Calculated properties

1. KNaPo (space group P4/nmm): HSE06 volume per atom 37.7 Å^3/atom
2. TiRh$_{7}$ (space group Fm$\bar{3}$m), ε$_{biax}$ = +2% in the (110) plane: GFN1-xTB (tight binding) volume per atom 14.6 Å^3/atom
3. K$_{2}$CuAgHf$_{2}$O$_{6}$ (space group Amm2): rev-vdW-DF2 volume per atom 16.0 Å^3/atom
4. MgScPdNi (space group F$\bar{4}$3m): WC volume per atom 15.6 Å^3/atom
5. AuCuGaAl (space group F$\bar{4}$3m): PET-OMat-S (machine-learned potential) volume per atom 15.5 Å^3/atom
6. Cu$_{2}$Al$_{3}$ (space group I4/mmm): SCAN+rVV10 volume per atom 13.6 Å^3/atom
7. Ti$_{2}$AuAg (space group I4/mmm): MACE-MPA-0 (machine-learned potential) volume per atom 17.1 Å^3/atom
8. ScInGa$_{2}$S$_{6}$ (space group Imm2): r2SCANh volume per atom 21.4 Å^3/atom